* TaNbV2O10 [Pm]: DFT-PBEsol effective mass of electrons 0.81 m₀
* ZrMoS$_4$ [P-6m2, No. 187], under biaxial strain of +3% in the (0001) plane: rev-vdW-DF2 energy relative to the unstrained structure 22.86 meV per atom, average in-plane normal stress (+ tensile, − compressive) 5.995 GPa